Simulation summary

La₅Sc₄Pt₄ [I4/m, no. 87] by DFT (r2SCAN) -> closest Sc–Pt contact distance 2.68 Å, closest La–Pt contact distance 3.18 Å
HgSn3SbAs [P21/m] by r2SCAN+rVV10 -> occupation n_4p per As atom 3.5, occupied As 4p band center relative to the Fermi level -3.39 eV